| Formula | Case | Functional | Reduction in step energy per period due to relaxation [meV] | Number of extra broken bonds per step period relative to the terraces (2.80 Å cutoff) | Period along the step edge [Å] | Step height h [Å] |
|---|---|---|---|---|---|---|
| NiSi2 | type A step (close-packed edge, {100}-type riser) between (111) terraces, cubic fluorite, unreconstructed, terrace termination: full Si-Ni-Si layer, step height: one layer, vicinal plane: (335), terrace width: 12.1 Å, edge: second lowest in PBEsol energy at midpoint μ, least coordinated edge atom: Si (CN 5), Si excess over bulk and terraces: 1 per period | DFT-PBEsol | 162 | 2.67 | 3.81 | 3.11 |